Calculated properties

At the r2SCAN on r2SCAN+rVV10 geometries level, a surface Al atom (bonded to H and 3 O; 0.6 Å above the adsorbate-free surface's top heavy atom) beside reacted trisilylamine (split into H8NSi3 (on Al and O) and H (on Al)) on clean α-Al<sub>2</sub>O<sub>3</sub>(0001) (adsorption density 0.73 nm⁻²) (remark: other products may be lower) shows a Bader charge of Al (ground state) of 2.41 e and a Bader charge of Al (with the core hole, counting its charge) of 2.73 e.